{"compound": "intermetallic ReRuOs", "space_group": "Cmcm", "method": "r2SCAN", "bulk modulus [GPa]": 389}
{"compound": "intermetallic Ti2TaRe3", "space_group": "P-3m1", "method": "r2SCAN", "bulk modulus [GPa]": 261}
{"compound": "Si16C15N", "space_group": "I-43m", "method": "r2SCAN", "bulk modulus [GPa]": 229}
{"compound": "Sc3P2Te", "space_group": "P-3m1", "method": "r²SCAN+rVV10", "bulk modulus [GPa]": 92}